First-principles data

When interfacial Hf in the Ru(0001)/Ti-TiN(111) coincidence interface (Ti-terminated TiN) (one solute per 1.01 nm² of interface, lattice-matched at 16:13 surface cells with a 13.9° twist, mismatch strain of 0.3% and 0.3% taken up by TiN) is calculated with r²SCAN (remark: not checked against measurements; an idealized interface, with no sites tried inside the TiN), the segregation energy from a substitutional site in bulk Ru (negative if bound) (most stable site) is -0.30 eV.
When Al at the coincidence interface of Ru(0001) with N-terminated wurtzite AlN(000-1) (substituting for Ru 1.0 Å from the interface plane, one solute atom per 0.76 nm², matched at 4:3 surface cells, rotated by 30°, AlN strained by 0.5% and 0.5%) is calculated with r²SCAN (remark: not checked against measurements; an idealized interface, with no sites tried inside the AlN), the segregation energy from a substitutional site in bulk Ru (negative if bound) is -0.59 eV.
When yttrium at the Σ7 (21-30)[0001] symmetric tilt grain boundary in hcp ruthenium (on the Ru site under the strongest compression, 1 solute/0.61 nm²) is calculated with r²SCAN (remark: this method missed its lab check), the segregation energy from a substitutional site in bulk Ru (negative if bound) is -0.55 eV.
When Al at the CSL interface of Ru(0001) with two graphene layers (solute on the most open Ru site, 0.82 nm² per solute atom, 13:16 surface-cell match, 13.9° rotation, graphene strain -1% and -1%) is calculated with r2SCAN+rVV10 (remark: not checked against measurements; an idealized interface, with no sites tried inside the graphene), the segregation energy from a substitutional site in bulk Ru (negative if bound) is -0.91 eV.